When Hf1 O3 Rb2 (space group Cmcm) is calculated with r2SCAN, the V/N is 19.3 Å^3/atom.

We ran r2SCAN on Ca1 Cu3 Ga2 O12 Ru2 (space group C2/m) and found that its electron effective mass m* is 0.55 m0.

We ran r2SCAN+rVV10 on Cs1 Rb1 Sb2 Zn2 (space group P-3m1) and found that its me* (∥ ab) is 0.35 m0 and its electron effective mass along the c axis is 0.58 m0.

We ran r2SCAN on Al6 Ca2 Zn3 (space group P-62m) and found that its ρλ figure of merit along the worst transport axis is 28.9 ×10⁻¹⁶ Ω m².

We ran r2SCAN+rVV10 on La5Si2Sb2 (space group Cmce) and found that its V/N is 30.2 Å^3/atom.

We ran r2SCAN+rVV10 on ErPSe4 (space group P-1) and found that its hole effective mass at 4° from the normal to the ac plane is 0.82 m0, its hole band mass in a direction inclined at 2° to [001] is 1.8 m0 and its valence-band hole effective mass at an angle of 4° to the reciprocal axis a* is 4.0 m0.

When Al2 Hf1 Sc1 (space group Cmmm) is calculated with r2SCAN, the energy width ΔE of the hyperbolic window is 0.00 eV and the mean imaginary part of the interband dielectric function from 800 to 2500 nm is 31.

We ran r2SCAN+rVV10 on C18H18Br2O10 (space group P-1) and found that its C 2p electron count per atom (filled states) is 2.5, its occupied C 2p band center relative to the valence band maximum is -5.45 eV, its H 1s electron count per atom (filled states) is 0.6, its occupied H 1s band center relative to the valence band maximum is -6.24 eV, its O 2p electron count per atom (filled states) is 4.6 and its occupied O 2p band center relative to the valence band maximum is -4.82 eV.